Calculated properties

formula	symmetry	system	theory	remark	result
cobalt disilicide (CoSi2)	Fm-3m	substitutional Fe on the Co site (Fe_Co)	RPBE	not checked against measurements	formation energy above that of the most favorable Fe site, at the Co-rich extreme where the formation energy of a native defect falls to zero 0.59 eV; formation energy above that of the most favorable Fe site, at the Si-rich extreme where the formation energy of a native defect falls to zero 0.00 eV; defect formation energy relative to the lowest-energy Fe site, with chemical potentials halfway between their extremes 0.14 eV
titanium disilicide (TiSi2)	Fddd	substitutional Fe on the Ti site (Fe_Ti), a < b < c axis setting	GGA-PBEsol	not checked against measurements; it's magnetic in only some functionals	formation energy above that of the most favorable Fe site, at the Ti-rich extreme where the formation energy of a native defect falls to zero 0.75 eV; formation energy above that of the most favorable Fe site, at the Si-rich extreme where the formation energy of a native defect falls to zero 0.00 eV; defect formation energy relative to the lowest-energy Fe site, with chemical potentials halfway between their extremes 0.00 eV
scandium trialuminide (Al3Sc)	Pm-3m	substitutional Fe on the Al site (Fe_Al)	RPBE	not checked against measurements	formation energy above that of the most favorable Fe site, at the Al-rich extreme where the formation energy of a native defect falls to zero 0.47 eV; formation energy above that of the most favorable Fe site, at the Sc-rich extreme where the formation energy of a native defect falls to zero 0.00 eV; defect formation energy relative to the lowest-energy Fe site, with chemical potentials halfway between their extremes 0.00 eV
nickel monoaluminide (NiAl)	Pm-3m	substitutional Fe on the Ni site (Fe_Ni)	r²SCAN	not checked against measurements; it's magnetic in only some functionals	formation energy above that of the most favorable Fe site, at the Ni-rich extreme where the formation energy of a native defect falls to zero 0.76 eV; formation energy above that of the most favorable Fe site, at the Al-rich extreme where the formation energy of a native defect falls to zero 0.00 eV; defect formation energy relative to the lowest-energy Fe site, with chemical potentials halfway between their extremes 0.00 eV